Within r²SCAN, Mg incorporated on the In sublattice next to the H interstitial in InP (charge 0, C3v symmetry, local vibrational mode: the highest of 8, mainly a stretch of P-H) (remark: the cell may be too small) is found to have an isotope shift of the harmonic wavenumber (D in place of the defect's H) of -700.1 cm-1 and a harmonic H/D wavenumber ratio (D in place of the defect's H) of 1.395.
Within DD-PBE0 on HSE06 geometries, Ga incorporated on the Hf sublattice next to Si incorporated on the Hf sublattice in ZrHfO₄ (space group Pc) (polar orthorhombic phase, Hf and Zr in alternate (001) planes, charge 0, spin 1/2, about C1 symmetry, nucleus: Si with 6 O at 1.74 to 1.91 Å, part of the defect, 1.74 Å from the atom with the most spin) (remark: a lower, rearranged state exists) is found to have a net spin on the atom (in its Voronoi cell) of -0.012 electrons.
An O atom (neighbours Ga at 1.90 Å (which has 4 O), Zn at 1.91 Å (4 O), In at 2.13 Å (6 O), Ga at 2.25 Å (5 O)) in amorphous In-Ga-Zn oxide (In:Ga:Zn = 5:1:3) (defect-free, quenched sample 6, 1 eV broadening, energy scale calibrated to ZnO's measured peak) was studied in r2SCAN with half a core hole (remark: such values missed their lab check; a learned potential made the glass), where its onset of the O K-edge absorption (where the cross-section reaches 0.25 Mb) equals 532.51 eV, its centroid of the O K-edge absorption (over 528 to 548 eV) equals 538.98 eV, its peak energy of the O K-edge absorption (1st of 3 peaks) equals 534.7 eV, its peak energy of the O K-edge absorption (2nd of 3 peaks) equals 537.7 eV and its peak energy of the O K-edge absorption (3rd of 3 peaks) equals 545.9 eV.
wurtzite Al₀.₈₆B₀.₁₄N(0001) sandwiched between short-circuited W-terminated WN(0001) electrodes (8 cation planes thick, ordered alloy with zigzag chains of the rarer cation, NiAs-type WN strained to fit the film, single domain) was studied in RPBE on r2SCAN+rVV10 geometries (remark: the same calculation in r2SCAN+rVV10 missed its lab check; the electrode is strained by up to 5.5%; an interface reacted; includes any change in the interface's bonding), where its change in the electron barrier on polarization switching (pointing away from the electrode minus toward it) equals -0.30 eV.
Within r2SCAN with semicore states, a Ga atom (bonded to 4 O at 1.79 to 1.88 Å) in amorphous 1:2:1 indium-gallium-zinc oxide (defect-free, quenched sample 5) (remark: such values missed their lab check; a learned potential made the glass) is found to have a quadrupole coupling C_Q of ⁷¹Ga of -23.5 MHz.
An O atom (neighbours Ga at 1.87 Å (which has 4 O), Ga at 1.92 Å (4 O), Ga at 1.92 Å (4 O); 2.08 Å from the defect) at an O vacancy (charge +2; the missing O was bonded to 4 Ga; nearest metals Ga at 2.0 Å, Ga at 2.1 Å, Ga at 2.3 Å, Ga at 2.4 Å and Ga at 3.6 Å) in non-crystalline Ga-Zn oxide of metal composition Ga:Zn = 5:1 (1 eV broadening, energy scale calibrated to ZnO's measured peak) was studied in LAK with a full core hole on r2SCAN geometries (remark: such values missed their lab check; a learned potential made the glass), where its onset of the O K-edge absorption (where the cross-section reaches 0.25 Mb) equals 532.99 eV, its centroid of the O K-edge absorption (over 528 to 548 eV) equals 538.46 eV and its peak energy of the O K-edge absorption (the only peak) equals 534.8 eV.
the Si–O bond-breaking reaction of the HF₂⁻ anion with the aluminum silicate cluster SiF₃-OAl(OH)₂(H₂O) in water (3 further explicit waters, etchant at 1 mol/L, associative path) was studied in ωB97M-V/SMD//B3LYP-D4 (remark: this method missed its lab check; includes the metal's uptake of water; the metal may hold too few waters; forms with a further bridge, which can be much lower, were left out), where its Gibbs energy of the fourth transition state relative to the separated reactants (Si-O breaks, 25 °C) equals -13.9 kJ/mol and its Gibbs energy of the product complex relative to the separated reactants (25 °C) equals -22.3 kJ/mol.
AsH3 adsorbed on chlorinated rutile TiO2(110), with 2.6 terminal Cl and 2.6 bridging Cl per nm² (coverage 0.87 per nm², intact) was studied in r2SCAN+rVV10, where its shortest bond from adsorbate As to surface Ti equals 2.83 Å and its largest change in As-H bond length on adsorption equals -0.019 Å.